Simulation summary

AlLa3Te6 in Cmc2_1, orthorhombic | an optimally tuned hybrid (PBE-based, with a spin-orbit correction) | min. direct gap minus Eg (optimally tuned hybrid DFT): 0.15 eV
(20-1) Ge2Re surface in C2/m, monoclinic | r²SCAN | electron work function: 4.57 eV
Ca2ZnO3 in Cmc21 | r²SCAN | mass density: 3.65 g/cm³ | E_hull (compound itself excluded from the hull): 99 meV atom⁻¹ | atomisation energy per atom: 4.94 eV atom⁻¹
Ca2Ga4Sr in Immm, orthorhombic, spin-orbit: if heavy | phonons alone in r²SCAN, at 300 K | r2SCAN electron-phonon resistivity at 300 K, SOC-corrected where applicable: 46.49 μΩ-cm | electron mean free path λ at 300 K (r2SCAN, with any SOC correction): 4.8 nm
scheelite-type sodium perrhenate | HSE | calculated minimum direct band gap: 5.14 eV
O6PbTi2 in Pbcn, orthorhombic | r²SCANh | calculated minimum direct band gap: 3.27 eV | calculated Eg^SOC: 3.19 eV | mass density: 6.62 g/cm³ | E_hull (compound itself excluded from the hull): 13 meV atom⁻¹
NOZr3 in C2/m, monoclinic | r²SCAN | incompressibility: 187 GPa
(11-20) FeO6Sr4 surface in R-3c, rhombohedral | r²SCAN | specific surface energy: 0.76 J m⁻²
AsS2Sc3 in C2/m, monoclinic | r²SCAN | mass density: 4.06 g/cm³ | E_hull (compound itself excluded from the hull): 8 meV atom⁻¹ | density of states at the Fermi level: 0.43 per eV per atom
GaHf2Si in P2_1/m, monoclinic | phonons alone in r²SCAN, at 300 K | electron MFP at 300 K from r²SCAN: 9.2 nm
MnP-type tungsten phosphide in Pnma, orthorhombic | the Boltzmann equation for a metal (r²SCAN, scaled by Ziman's formula, with PBEsol's spin-orbit correction) | ρph(77 K) from Ziman's formula (r2SCAN, with any SOC correction): 6.29 μΩ-cm
AuIn3Zr4 in P4/mmm, tetragonal | r²SCAN | bulk resistivity times mean free path, ρ0λ: 16.0 10⁻¹⁶ Ω m² | resistivity times electron mean free path along the axis where the product is smallest: 12.6 10⁻¹⁶ Ω m² | resistivity times electron mean free path along the axis where the product is largest: 34.5 10⁻¹⁶ Ω m² | transport spin polarisation Pt (negative for minority spin): 0.00 %
Ca2Ge3O8 in C2/m, monoclinic | full matrix elements in PBEsol, on HSE06's bands | μe from full e–ph matrix elements: 160 cm2/V·s
BaRhIn4 in Pmma | r²SCAN | mass density: 7.56 g/cm³ | E_hull (compound itself excluded from the hull): 17 meV atom⁻¹ | atomisation energy per atom: 3.39 eV atom⁻¹ | density of states at the Fermi level: 0.29 per eV per atom
tetragonal lead titanate in P4mm, tetragonal | r²SCAN with the gap of HSE06, with independent particles | max. principal optical refractive index extrapolated to zero photon energy: 2.38 | single-oscillator energy E0: 7.5 eV
Ge4NiRh in P4/mmm, tetragonal | Meep, on r²SCAN | contrast of the reticle's dense line/space pattern: 91.2 % | mask ΔBF between two pitches: 11.8 nm